DFT results

With r²SCAN+U+rVV10, we obtain for rubidium thallium molybdenum bromide (RbTl2MoBr6) in P21/c a volume of 33.5 Å³ per atom.